- cyclo[CCH(O)CH₂CH₂CHCHCH₂CH₂]* → cyclo[CCH(O)CH₂CH₂CCHCH₂CH₂]* + H* on Rh(100): harmonic transition-state theory on r2SCAN+rVV10//rev-vdW-DF2 (remark: the same calculation in rev-vdW-DF2 missed its lab check on barriers) log10 k_fwd (s⁻¹) at 200 °C 11.8, log10 k_fwd (s⁻¹) at 300 °C 12.1, log10 k_fwd (s⁻¹) at 400 °C 12.2, log₁₀(k_−1/s⁻¹), reverse step, per site with θ = 1 for each reacting adsorbate, T = 300 °C 7.6
- the reaction Mo(N(CH3)2)* → Mo(CH3NCH2)* + H* on Mo/Si-terminated tetragonal MoSi2(110): harmonic transition-state theory on RPBE//rev-vdW-DF2 (remark: the barrier may be too low, as DFT didn't follow the whole path) log10 k_fwd (s⁻¹) at 200 °C 5.7, log10 k_fwd (s⁻¹) at 300 °C 6.9, log10 k_fwd (s⁻¹) at 400 °C 7.8, log₁₀(k_−1/s⁻¹), reverse step, per site with θ = 1 for each reacting adsorbate, T = 300 °C 13.1
- the reaction N2H4* → 2 NH2* on Ru(10-15) precovered with 1.8 (Cp) per nm², 1.69 nm² cell: harmonic transition-state theory on optB88-vdW//rev-vdW-DF2 (remark: the same calculation in rev-vdW-DF2 missed its lab check on clean surfaces' barriers) log10 k_fwd (s⁻¹) at 200 °C 12.0, log10 k_fwd (s⁻¹) at 300 °C 12.2, log10 k_fwd (s⁻¹) at 400 °C 12.4, log₁₀(k_−1/s⁻¹), reverse step, per site with θ = 1 for each reacting adsorbate, T = 300 °C -10.0
- CH₂C(CH₂)NCH* dissociation to CH₂C(CH₂)N* and CH* on the mixed Ni/Si termination of NiSi(010) (b < a < c setting): harmonic transition-state theory on RPBE//rev-vdW-DF2 (remark: the saddle has no imaginary mode on a rigid slab) log10 k_fwd (s⁻¹) at 200 °C 3.0, log10 k_fwd (s⁻¹) at 300 °C 4.8, log10 k_fwd (s⁻¹) at 400 °C 6.1, log₁₀(k_−1/s⁻¹), reverse step, per site with θ = 1 for each reacting adsorbate, T = 300 °C -1.3
- reaction Ir(C2H4)2(acac)* → Ir(C2H4)(acac)* + C2H4* on Ir(111) precovered with 23.0 B per nm², 1.61 nm² cell, acac: acetylacetonate: harmonic transition-state theory on RPBE//rev-vdW-DF2 (remark: the layer has a lower arrangement that the search missed; the search may have missed a lower arrangement of the layer; DFT didn't follow the whole path; may be too fast, as any rise to the separated fragments isn't counted) log10 k_fwd (s⁻¹) at 200 °C -1.6, log10 k_fwd (s⁻¹) at 300 °C 0.7, log10 k_fwd (s⁻¹) at 400 °C 2.3, log10 of the reaction probability per gas-surface collision at 300 °C -15.4
- HCN(ads) → CN(ads) + H(ads) on RuAl(110) with mixed Al/Ru termination: harmonic transition-state theory on RPBE//rev-vdW-DF2 log10 k_fwd (s⁻¹) at 200 °C 5.5, log10 k_fwd (s⁻¹) at 300 °C 7.0, log10 k_fwd (s⁻¹) at 400 °C 8.0, log₁₀(k_−1/s⁻¹), reverse step, per site with θ = 1 for each reacting adsorbate, T = 300 °C 6.6, log10 of the reaction probability per gas-surface collision at 300 °C 0.0
- surface reaction ZrHF₃* → ZrF₃* + H* on aluminum-terminated D023-ZrAl₃(110): harmonic transition-state theory on RPBE//rev-vdW-DF2 log10 k_fwd (s⁻¹) at 200 °C 7.9, log10 k_fwd (s⁻¹) at 300 °C 9.0, log10 k_fwd (s⁻¹) at 400 °C 9.7, log₁₀(k_−1/s⁻¹), reverse step, per site with θ = 1 for each reacting adsorbate, T = 300 °C 11.1
- the reaction Cu(hfac)* → Cu* + hfac* on Al/Cu-terminated θ-CuAl2(101), hfac: hexafluoroacetylacetonate: harmonic transition-state theory on RPBE//rev-vdW-DF2 (remark: the saddle has no imaginary mode on a rigid slab; the surface itself rearranges; the barrier may be far too high, as the path may not begin at the reactant's lowest pose) log10 k_fwd (s⁻¹) at 200 °C 10.0, log10 k_fwd (s⁻¹) at 300 °C 10.5, log10 k_fwd (s⁻¹) at 400 °C 10.9
- elementary step SiH(CH₃)₃* → Si(CH₃)₃* + H* on F-covered Mo(110) with 10.7 preadsorbed F atoms per nm², surface cell area 1.12 nm²: harmonic transition-state theory on optB88-vdW//rev-vdW-DF2 (remark: the same calculation in rev-vdW-DF2 missed its lab check on clean surfaces' barriers; the layer rearranges into a higher form than its reference, and a lower one may exist; the layer has a lower arrangement that the search missed; may be too fast, as any rise to the separated fragments isn't counted) log10 k_fwd (s⁻¹) at 200 °C 9.5, log10 k_fwd (s⁻¹) at 300 °C 9.9, log10 k_fwd (s⁻¹) at 400 °C 10.2
- reaction CH3* → CH2* + H* on Al-terminated γ-TiAl(110) precovered with 10.2 CH3 per nm², surface cell area 1.37 nm²: harmonic transition-state theory on RPBE//rev-vdW-DF2 (remark: the surface itself rearranges; the layer rearranges into a lower form than its reference; the layer has a lower arrangement that the search missed; counts from the reactant's rearranged layer; the top may be too high, as its layer is in a higher form than the reactant's; may include a further rebuilding of the surface) log10 k_fwd (s⁻¹) at 200 °C 7.3, log10 k_fwd (s⁻¹) at 300 °C 8.3, log10 k_fwd (s⁻¹) at 400 °C 9.0, log₁₀(k_−1/s⁻¹), reverse step, per site with θ = 1 for each reacting adsorbate, T = 300 °C 1.0
- cleavage of SiH₃N(CH₃)₂* into SiH₂N(CH₃)₂* + H* on a NbSi₂(10-12) slab terminated by Si and pre-covered by 7.8 CH₃ per nm², surface cell area 1.53 nm²: harmonic transition-state theory on r2SCAN+rVV10//rev-vdW-DF2 (remark: the same calculation in rev-vdW-DF2 missed its lab check on clean surfaces' barriers; the surface itself rearranges; may include a further rebuilding of the surface; getting through the layer probably has a higher barrier; may be too fast, as any rise to the separated fragments isn't counted) log10 k_fwd (s⁻¹) at 200 °C 6.2, log10 k_fwd (s⁻¹) at 300 °C 7.0, log10 k_fwd (s⁻¹) at 400 °C 7.5, log10 of the reactive sticking probability at 300 °C, assuming no blocking by the layer -6.5
- reaction cyclo[C(CH2)CCHCHCH]* → cyclo[C(CH)CCHCHCH]* + H* on Si-terminated PtSi(011) (axes b < a < c) precovered with 15.8 Si per nm², surface cell area 1.58 nm²: harmonic transition-state theory on r2SCAN+rVV10//rev-vdW-DF2 (remark: the same calculation in rev-vdW-DF2 missed its lab check on clean surfaces' barriers; the surface itself rearranges; the layer rearranges into a higher form than its reference, and a lower one may exist; the search may have missed a lower arrangement of the layer) log10 k_fwd (s⁻¹) at 200 °C -1.1, log10 k_fwd (s⁻¹) at 300 °C 1.3, log10 k_fwd (s⁻¹) at 400 °C 3.1
- the reaction NH3* + F* → NH2* + HF* on Al/Cu-terminated η2-CuAl(001) (axes b < c < a): harmonic transition-state theory on optB88-vdW//rev-vdW-DF2 (remark: the same calculation in rev-vdW-DF2 missed its lab check on barriers; a lower minimum lies just before the saddle) lg(kf/s⁻¹) at 200 °C, site-normalised, unit coverages -6.0, lg(kf/s⁻¹) at 300 °C, site-normalised, unit coverages -2.8, lg(kf/s⁻¹) at 400 °C, site-normalised, unit coverages -0.6
- surface reaction Al(CH₂CHCH₂)(CH₃)_ads → Al(CH₃)_ads + CH₂CHCH₂_ads on Ni₂Al₃(10-11), Al termination: harmonic transition-state theory on r2SCAN+rVV10//rev-vdW-DF2 (remark: the same calculation in rev-vdW-DF2 missed its lab check on barriers) log10 k_fwd (s⁻¹) at 200 °C 7.1, log10 k_fwd (s⁻¹) at 300 °C 8.1, log10 k_fwd (s⁻¹) at 400 °C 8.8, log₁₀(k_−1/s⁻¹), reverse step, per site with θ = 1 for each reacting adsorbate, T = 300 °C 2.6
- O-transfer step from adsorbed O₃ to the Ni(111) surface, O₃* → O₂* + O*: harmonic transition-state theory on RPBE//rev-vdW-DF2 (remark: a stray imaginary mode, so a lower structure may lie near; it probably has a faster way to split; no saddle, as the path falls straight to the products; further bonds break past the saddle) log10 k_fwd (s⁻¹) at 200 °C 12.2, log10 k_fwd (s⁻¹) at 300 °C 12.2, log10 k_fwd (s⁻¹) at 400 °C 12.2
- cleavage of SiH₂I₂* into SiH₂I* + I* on a Mo₃Si(110) slab terminated by Si and pre-covered by 3.7 N(CH₃)₂ per nm², surface cell area 1.35 nm²: harmonic transition-state theory on rev-vdW-DF2 (remark: this method missed its lab check on clean surfaces' barriers; the layer rearranges into a higher form than its reference, and a lower one may exist; the search may have missed a lower arrangement of the layer) log10 k_fwd (s⁻¹) at 200 °C 11.4, log10 k_fwd (s⁻¹) at 300 °C 11.6, log10 k_fwd (s⁻¹) at 400 °C 11.7, log₁₀(k_−1/s⁻¹), reverse step, per site with θ = 1 for each reacting adsorbate, T = 300 °C 7.0
- Al(CH₃)₂Cl(ad) → Al(CH₃)₂(ad) + Cl(ad) on Al/Rh-terminated RhAl(110) precovered with 11.9 × 10¹⁴ F atoms/cm², surface cell area 1.01 nm²: harmonic transition-state theory on rev-vdW-DF2 (remark: this method missed its lab check on clean surfaces' barriers; the surface itself rearranges; the layer rearranges into a higher form than its reference, and a lower one may exist; an adsorbed state may be short-lived; it may split as it lands; the layer has a lower arrangement that the search missed; may include a further rebuilding of the surface; may be too fast, as any rise to the separated fragments isn't counted) log10 k_fwd (s⁻¹) at 200 °C 12.4, log10 k_fwd (s⁻¹) at 300 °C 12.7, log10 k_fwd (s⁻¹) at 400 °C 12.9
- SiClOC(CH₃)(CHC(CH₃)(O))(ads) → SiOC(CH₃)(CHC(CH₃)(O))(ads) + Cl(ads) on CoSi₂(110) (Co/Si-terminated): harmonic transition-state theory on optB88-vdW//rev-vdW-DF2 (remark: the same calculation in rev-vdW-DF2 missed its lab check on barriers) log10 k_fwd (s⁻¹) at 200 °C 4.4, log10 k_fwd (s⁻¹) at 300 °C 5.9, log10 k_fwd (s⁻¹) at 400 °C 6.9, log₁₀(k_−1/s⁻¹), reverse step, per site with θ = 1 for each reacting adsorbate, T = 300 °C 10.6
- splitting of surface-bound SiH₃N(CH₃)₂ into adsorbed SiH₂N(CH₃)₂ and one hydrogen adatom on the silicon-terminated (112) face of tetragonal WSi₂ precovered with 6.4 bromine atoms per square nanometer, surface cell area 1.24 nm²: harmonic transition-state theory on rev-vdW-DF2 (remark: this method missed its lab check on clean surfaces' barriers; the surface itself rearranges; the layer has a lower arrangement that the search missed; the layer rearranges into a higher form than its reference, and a lower one may exist; DFT didn't follow the whole path; may be too fast, as any rise to the separated fragments isn't counted) log10 k_fwd (s⁻¹) at 200 °C -0.6, log10 k_fwd (s⁻¹) at 300 °C 1.2, log10 k_fwd (s⁻¹) at 400 °C 2.5
- *TiCl₄ + *SiI₃ → *TiCl₃ + *SiClI₃ on the mixed Si/Ti-terminated Ti₅Si₃(0001) surface: harmonic transition-state theory on rev-vdW-DF2 (remark: this method missed its lab check on barriers; the program warned about an electronic state; close to its periodic image, so may depend on the cell's size; a much lower path may exist; the path's real top is probably higher; only an estimate, as no saddle converged) lg(kf/s⁻¹) at 200 °C, site-normalised, unit coverages -12.0, lg(kf/s⁻¹) at 300 °C, site-normalised, unit coverages -7.6, lg(kf/s⁻¹) at 400 °C, site-normalised, unit coverages -4.6
- reaction Sc(CH3C(O)CHC(CH2)O)* → Sc* + CH3C(O)CHC(CH2)O* on Sc/Si-terminated ScSi(010) (axes c < a < b): harmonic transition-state theory on optB88-vdW//rev-vdW-DF2 (remark: the same calculation in rev-vdW-DF2 missed its lab check on barriers; the saddle has no imaginary mode on a rigid slab) log10 k_fwd (s⁻¹) at 200 °C -6.7, log10 k_fwd (s⁻¹) at 300 °C -3.1, log10 k_fwd (s⁻¹) at 400 °C -0.6, log₁₀(k_−1/s⁻¹), reverse step, per site with θ = 1 for each reacting adsorbate, T = 300 °C 9.5
- splitting of chemisorbed CHCHN into adsorbed C₂H₂ and a nitrogen adatom on Al-terminated NiAl(100): harmonic transition-state theory on rev-vdW-DF2 (remark: this method missed its lab check on barriers; a much lower path may exist) log10 k_fwd (s⁻¹) at 200 °C -4.8, log10 k_fwd (s⁻¹) at 300 °C -1.7, log10 k_fwd (s⁻¹) at 400 °C 0.6, log₁₀(k_−1/s⁻¹), reverse step, per site with θ = 1 for each reacting adsorbate, T = 300 °C -4.8